DFT results

| Formula | System | Theory | Remark | Ionisation energy (vertical) [eV] | Adiabatic IP (cation undergoes rearrangement) [eV] | E(neutral) − E(anion) with both at the neutral equilibrium geometry [eV] | Adiabatic electron affinity (EA_a) [eV] | Vertical detachment energy of the anion [eV] |
|---|---|---|---|---|---|---|---|---|
| gaseous ZrHCl3 | name: trichlorohydridozirconium | B2GP-PLYP-D3(BJ)//ωB97X-D3(BJ) | not checked against measurements | 11.28 | 9.92 | 0.90 | 1.40 | 1.88 |